Simulation summary

compound, space group, case, theory, remark, result, observed
NaNiSe2, C2/c, "(001) surface, 4.9 Å film", DFT-PBE, -, DOS near EF (about ±0.2 eV) 0.714 states/eV per atom, -
VIr3, I4/mmm, -, optB88-vdW, -, DOS near EF (about ±0.2 eV) 0.748 states/eV per atom; mean magnitude of the group velocity on the Fermi surface 4.222 10⁵ m/s, -
TiMo, -, "(010) slab, around 9 Å thick, {110} surface in the parent cubic setting", DFT-PBEsol, -, workfunction 4.72 eV, -
rutile TiO2(110) surface, P4_2/mnm, 16.2 Å thick film, DFT-PBEsol, -, specific surface energy 0.70 J m⁻², "TiO2 (rutile, P42/mnm): mean surface energy = 2.2 J/m² (surface enthalpy)"
Be2ZnCdO4, Pm, -, DFT-PBEsol, -, average distance from Zn to its 4 nearest neighbors 2.009 angstrom; average distance from Cd to its 4 nearest neighbors 2.154 angstrom, -
ordered Sn0.5Si0.5O2, Cmmm, "neutral V_Sn, supercell size: 24 atoms", HSE06+D3(BJ), -, calculated widest band gap in the vicinity of the Fermi level 3.248 eV; calculated HOMO-LUMO gap 0.151 eV; total spin magnetic moment of the cell 1.999 Bohr magnetons; largest on-site spin moment 0.409 Bohr magnetons, -
PtPd2Ni3Si3, Amm2, -, DFT-PBEsol, -, heat of formation -0.70 eV per atom, -
SnPbGeSi3N8, Pm, -, DFT-PBE, -, "E_mix (ref. Sn2GeSi3N8 and Pb2GeSi3N8, both Pm) 6.284 meV/atom", -
VNbO5, Pm, -, DFT-PBEsol, -, atomic volume 12.2 Å³ per atom, -
ordered Sr0.5Ca0.5F2, P4/mmm, "neutral V_Ca, 48-atom supercell, elemental reference states", PW91, doubtful: it includes the strain energy of another functional's geometry, formation enthalpy 14.14 eV, -
GaTe, -, "As substituting for Te in a sheet, 1 in 18", DFT-PBEsol, doubtful, workfunction 5.13 eV, -
Nb4FeSe8, C2/m, "sheet, 2 layers", PBE+D3(BJ), doubtful, DOS near EF (about ±0.2 eV) 0.446 states/eV per atom, -